vacant As site near the interface of Al2O3 with As-terminated In0.5Ga0.5As(001), distance into In0.5Ga0.5As from interface 1 of 6.8 Å, interface 1 being the upper (001) face of In0.5Ga0.5As with As termination, against Al2O3, neighbours 2 Ga + 2 In | TASK (remark: one site in one model; one charge is only metastable; the defect moves or rebonds away from this site; not converged with the cell's size; the same calculation in HSE06 missed its lab check) | -1/-3 trap level above the In0.5Ga0.5As valence band edge: 0.84 eV